We ran PET-MAD-S 1.6 (machine-learned potential) on TaVRu2 (space group P4/mmm) and found that its elastic constant C44 is 47.14 GPa, its Poisson's ratio (Voigt–Reuss–Hill average) is 0.360, its longitudinal wave velocity of the polycrystalline aggregate is 4.800 km/s, its transverse wave speed cT in a polycrystalline solid is 2.247 km/s and its θD from elastic constants is 307.9 K.
We ran MACE-MPA-0 (machine-learned potential) on Ni₂GeSi (space group Pmm2) and found that its elastic constant C44 is 74.99 GPa, its Poisson's ratio (Voigt–Reuss–Hill average) is 0.344, its longitudinal wave velocity of the polycrystalline aggregate is 5.602 km/s, its transverse wave speed cT in a polycrystalline solid is 2.735 km/s and its θD from elastic constants is 395.4 K.
We ran PET-OMat-S (machine-learned potential) on InGaSb2 (space group P3m1) and found that its elastic constant C44 is 17.79 GPa, its Poisson's ratio (Voigt–Reuss–Hill average) is 0.272, its empirical Vickers hardness estimate is 3.156 GPa, its longitudinal wave velocity of the polycrystalline aggregate is 3.539 km/s, its transverse wave speed cT in a polycrystalline solid is 1.981 km/s and its θD from elastic constants is 203.9 K.
When W2CSi (space group P-6m2) is calculated with PET-MAD-S 1.6 (machine-learned potential), the elastic constant C44 is 194.6 GPa, the Poisson's ratio (Voigt–Reuss–Hill average) is 0.275, the longitudinal wave velocity of the polycrystalline aggregate is 5.914 km/s, the transverse wave speed cT in a polycrystalline solid is 3.293 km/s and the θD from elastic constants is 470.4 K.
When GaAl₂PSb₂ (space group P3m1) is calculated with PET-OMat-S+D3(BJ) (machine-learned potential), the elastic constant C44 is 27.42 GPa.
We ran MACE-MPA-0 (machine-learned potential) on GaScIn₂O₆ (space group R3) and found that its elastic constant C44 is 63.57 GPa, its frequency of the highest optical mode at Γ in the computed cell is 597.8 cm⁻¹, its formation energy referenced to the R3 phases of GaIn₃O₆ and GaSc₃O₆ is 12.95 meV per atom, its Poisson's ratio (Voigt–Reuss–Hill average) is 0.315, its longitudinal wave velocity of the polycrystalline aggregate is 6.411 km/s and its transverse wave speed cT in a polycrystalline solid is 3.333 km/s.
When Ge₂Si₂C (space group R3m) is calculated with PET-MAD-S 1.6 (machine-learned potential), the elastic constant C44 is 54.02 GPa.
We ran PET-OMat-S+D3(BJ) (machine-learned potential) on Zn₂PBr (space group R3m) and found that its elastic constant C44 is 5.15 GPa.
When Y₂ScAlN₄ (space group R-3m) is calculated with SevenNet-0 (machine-learned potential), the elastic constant C44 is 98.20 GPa.
We ran Stillinger-Weber (force field) on Cd₃Hg₂S₄Se (space group R3m) and found that its elastic constant C44 is 28.86 GPa.
When Mg₂AsI (space group R3m) is calculated with PET-OMAD-S (machine-learned potential), the elastic constant C44 is 5.56 GPa.
We ran PET-OMAD-S+D3(BJ) (machine-learned potential) on Al₃NPAs (space group P3m1) and found that its elastic constant C44 is 36.75 GPa, its Poisson's ratio (Voigt–Reuss–Hill average) is 0.331, its empirical Vickers hardness estimate is 5.620 GPa, its longitudinal wave velocity of the polycrystalline aggregate is 6.734 km/s, its transverse wave speed cT in a polycrystalline solid is 3.384 km/s and its θD from elastic constants is 438.5 K.
We ran DFT-PBEsol on ScInO₃ (space group R32) and found that its elastic constant C44 is 69.81 GPa, its Poisson's ratio (Voigt–Reuss–Hill average) is 0.326, its longitudinal wave velocity of the polycrystalline aggregate is 6.904 km/s, its transverse wave speed cT in a polycrystalline solid is 3.511 km/s and its θD from elastic constants is 509.4 K.
We ran PET-MAD-S 1.6 (machine-learned potential) on Ba₂HfZrO₆ (space group P4/mmm) and found that its elastic constant C44 is 90.53 GPa.
We ran PET-MAD-S 1.6 (machine-learned potential) on Y₂Sc₂InN₅ (space group I4/mmm) and found that its elastic constant C44 is 124.2 GPa, its Poisson's ratio (Voigt–Reuss–Hill average) is 0.203, its longitudinal wave velocity of the polycrystalline aggregate is 7.556 km/s, its transverse wave speed cT in a polycrystalline solid is 4.614 km/s and its θD from elastic constants is 644.6 K.
We ran PET-OMAD-S (machine-learned potential) on MoSiC2 (space group P63mc) and found that its elastic constant C44 is 49.44 GPa.